First-principles data

crystal, space group, system, theory, remark, result
α-cristobalite SiO2(101) with 4.9 single silanols per nm², -, "band of the Hf-Cl stretch of Cl bonded to Hf (one mode per cell) at the reacting site after the step B-O-H* + HfCl4 → B-O-HfCl3* + HCl (earlier: BCl3 binds at O-H and loses Cl as HCl, then H2O replaces the grafted group's Cl with OH, releasing HCl (twice)), 1.6 nm² cell", r2SCAN+rVV10, "not checked against measurements; the product may have lower forms; less sure, as it couples to atoms that were held", IR band intensity per simulation cell (electric field along the surface normal) 0.1 km/mol
"Si(100)-(2×1), with one NH2 and one H on each dimer, and every NH2 on the same side of the row", -, "O atom (bonded to 2 Si of the surface) of reacted N2O (split into N2 (with no bond to the surface) and O (on Si)), coverage 0.85 per nm²", r2SCAN+rVV10, other products may be lower, r(O_ads–Si_surf) 1.66 Å; z coordinate relative to the highest non-hydrogen atom of the slab without adsorbate -1.0 Å
A-type lanthanum(III) oxide, -, "Zr–vacancy complex (Zr_La–Va_O), charge 0, spin 1/2, on the O site with 4 La at a mean 2.39 Å, about Cs symmetry, nucleus: La with 7 O at 2.36 to 2.69 Å, 3.99 Å from the atom with the most spin, mean of 2 alike", r2SCAN on HSE06 geometries, this charge is never the stable one, net spin within the atom's Voronoi cell 0.006 electrons
Al3Zr, I4/mmm, "free-standing 0.79 nm diameter [110] nanowire, D023 structure, 16 atoms per repeat, as Al12Zr4, 300 K, current along the wire", RPBE on rescaled r2SCAN geometries, "not checked against measurements; very sensitive to the Fermi level; run without spin, though it may be magnetic", ballistic conductance at E − EF = -0.2 eV 4.17 G₀; ballistic conductance at E − EF = -0.1 eV 3.24 G₀; ballistic conductance at E − EF = +0.1 eV 4.17 G₀; ballistic conductance at E − EF = +0.2 eV 4.27 G₀
amorphous In-Ga oxide (In:Ga = 1:1), -, "O atom (neighbours Ga at 1.86 Å (which has 4 O), Ga at 1.95 Å (4 O), In at 2.06 Å (6 O); 2.61 Å from the defect) at an O vacancy holding two H (charge 0; as two H on metals; the missing O was bonded to 2 In and 1 Ga; nearest metals Ga at 1.7 Å, In at 2.2 Å, In at 2.2 Å, In at 3.6 Å and Ga at 3.7 Å)", DFT (r2SCAN), not checked against measurements; a learned potential made the glass; with the core hole its sign may differ, initial-state O 1s core-level shift (CLS) from the mean O binding energy in the defect-free film -0.30 eV; change in the atom's initial-state O 1s binding energy on introducing the defect -0.32 eV
amorphous indium gallium zinc oxide with an atomic ratio of In:Ga:Zn = 4:1:1, -, "O atom (neighbours Ga at 1.82 Å (which has 4 O), In at 2.10 Å (4 O), In at 2.14 Å (5 O); 2.39 Å from the defect) at an O vacancy (charge 0; the missing O was bonded to 2 In and 1 Ga; nearest metals Ga at 1.6 Å, In at 1.8 Å, In at 2.5 Å, In at 3.3 Å and In at 3.5 Å), 1 eV broadening, energy scale calibrated to ZnO's measured peak", LAK with a full core hole on r2SCAN geometries, not checked against measurements; a learned potential made the glass, "σ_peak (O K-edge absorption, 1st of 3 peaks) 1.14 Mb; O K-edge absorption cross section at the 2nd of 3 peaks 0.66 Mb; σ_peak (O K-edge XAS, peak 3 of 3) 0.45 Mb"
Ga dangling bond (backed by two As and one O) with Si in place of the Ga near the interface of Al2O3 on cation-terminated In0.5Ga0.5As(001), -, "0.3 Å into the In0.5Ga0.5As from interface 2, the lower cation-terminated (001) face of In0.5Ga0.5As against Al2O3", HISS, one site in one model; one charge is only metastable; the same calculation in HSE06 missed its lab check, "Et − Ev (+1/0), In₀.₅Ga₀.₅As 0.90 eV; Et − Ev (0/-1), In₀.₅Ga₀.₅As 1.71 eV; Et − Ev (-1/-2), In₀.₅Ga₀.₅As 1.87 eV"
CuZn, Pm-3m, "in tension along [111], other stresses relaxed", DFT (r2SCAN), not checked against measurements; approximate; only a few wavevectors were tested, "ideal strength (true stress, limited by elastic instability) 7.02 GPa; engineering strain at which the crystal first becomes unstable in tension 3.5 %"
the reaction Cu(Me-amd)* → Cu* + Me-amd* on Al/Cu-terminated θ-CuAl2(101), -, "Me-amd: N,N'-dimethylacetamidinate", RPBE//rev-vdW-DF2, -, forward activation barrier from the adsorbed reactant 0.47 eV; transition-state energy referenced to the vapor-phase reactant -2.95 eV
non-crystalline In-Ga oxide of metal composition In:Ga = 2:1, -, "In atom (bonded to 5 O; to 6 O without the defect; 3.96 Å from the defect) at an O vacancy (charge +2; the missing O was bonded to 2 In and 1 Ga; nearest metals In at 2.2 Å, In at 2.2 Å, Ga at 2.9 Å, In at 3.1 Å and Ga at 3.2 Å)", DFT (r2SCAN), "such values missed their lab check, which had only other elements; a learned potential made the glass", ¹¹⁵In C_Q 249 MHz; EFG asymmetry parameter η 0.10
Si diffusion along the (21-31) twin boundary in hcp Ru, -, -, DFT (PBEsol), the same calculation in r2SCAN missed its lab check, "migration barrier of the Si_Ru–V_Ru complex in the [1̄21̄3̄] direction 1.49 eV; migration barrier of the pair of substitutional Si and a vacancy on Ru sites (in the plane, perpendicular to [-12-1-3]) 2.04 eV; diffusion barrier of the Si interstitial or interstitialcy along [1̄21̄3̄] 1.81 eV; migration barrier of the Si interstitial or interstitialcy (in the plane, perpendicular to [-12-1-3]) 2.27 eV"
rock-salt magnesia, -, "Zn incorporated on the Mg sublattice (Zn_Mg), charge +1, spin 1/2, about D2h symmetry, nucleus: Mg with 6 O at 2.07 to 2.13 Å, 2.13 Å from the atom with the most spin, mean of 4 alike", PBEsol on HSE06 geometries, not a gapped ground state in this method; the isotropic part lacks core polarization, ²⁵Mg Fermi contact term a_iso 0.83 MHz; anisotropic ²⁵Mg hyperfine coupling constant b (A∥ = a + 2b) 0.06 MHz